[r2SCAN meta-GGA] substitutionally Sb-doped MgZnO2 (Pmc21, 12.5% of Zn sites, 2.6×10²¹ cm⁻³), ordered alloy host, neutral dopants in a periodic supercell, lattice fixed at undoped r2SCAN values, Cs site, without spin-orbit coupling (remark: not checked against measurements; the host is distorted throughout the cell; another form is close in energy, and other methods may prefer it): mean energy of the majority-spin Sb p level in the conduction band (above the valence band edge) = 4.83 eV, bottom of the majority-spin Sb p level in the conduction band (above the valence band edge) = 3.97 eV, top of the majority-spin Sb p level in the conduction band (above the valence band edge) = 6.22 eV, filling of the majority-spin Sb p level in the conduction band = 0.0 %, share on Sb of the majority-spin Sb p level in the conduction band = 41 %